Calculated properties

Pd4Cu5 (No. 71), neutral copper antisite on the palladium site, Cu-rich limit, 27-atom supercell
functional: DFT (PBEsol)
formation energy: -0.2 eV

indium orthotantalate(100) (No. 65), 16.9 Å slab
functional: r2SCAN meta-GGA
electron affinity: 6.1 eV

Y2Ge3N4O3(100) (No. 113), 11.7 Å slab
functional: HSEsol
ionization potential: 6.1 eV

TaNi2Al3(110) (No. 123), 8.1 Å slab
functional: vdW-DF3-opt2
calculated band gap: 0.0 eV

Sb8Te3 (No. 12)
functional: rev-vdW-DF2
density of states within about 0.4 eV of the Fermi level: 0.192 states/eV per atom

RuCu2Al3(110) (No. 123), 12.8 Å slab
functional: HSE12s
remark: doubtful: it includes the strain energy of another functional's geometry
surface energy: 1.6 J/m2

CsAuSe3 (No. 15)
functional: PBEsol+D3(BJ)
calculated smallest direct gap: 1.434 eV

Ga2B4As3Sb3 (P3m1), neutral As-on-B antisite (site 2 of 4), 36-atom cell
functional: r²SCANh
remark: doubtful
net spin moment of the cell: 0.000 μB